{"formula": "Cl", "sg": "No. 64", "xc": "a fit to the RPA's screening (on r²SCAN's bands)", "inverse range of the screening [Å⁻¹]": 1.23}
{"formula": "Al3NiY10(10-12) surface", "sg": "No. 194", "xc": "r²SCAN", "surface energy [J/m2]": 1.2}
{"formula": "Ti3ZrN", "sg": "No. 221", "xc": "r²SCAN", "energy of formation [eV/atom]": -0.7}
{"formula": "Fe12Mn17(110) surface", "sg": "No. 217", "xc": "r²SCAN", "work function [eV]": 4.1}